- HfCp(NMe2)3 adsorbed on bare Rh(111), coverage 1.01 per nm², intact: vdW-DF2 shortest bond from adsorbate N to surface Rh 2.25 Å